First-principles data

Task: estimate the r2SCAN meta-GGA result for Nb12WO33 [C2] (-1% biaxial strain in the (100) plane).
Answer: elastic strain energy 2.113 meV atom⁻¹ and average of the two in-plane principal stresses (tension taken as positive) -2.247 GPa

Q: What does optB88-vdW give for Pb4Sn2S3Se3 [Cm] ((100)-plane biaxial strain: -1.5%, cell clamped out of plane)?
A: The elastic strain energy is 3.396 meV atom⁻¹ and the average of the two in-plane principal stresses (tension taken as positive) is -1.318 GPa.

Task: estimate the r2SCAN meta-GGA result for PtNiSi2 [Pm] (under biaxial strain of +0.8% in the (001) plane).
Answer: first-shell Ni bond distance (max.) 2.812 angstrom and strain along the (001) plane normal -0.764 %

Task: estimate the r2SCAN+rVV10 result for HfSn2S5Se [Cm].
Answer: atomic volume 24 A^3/atom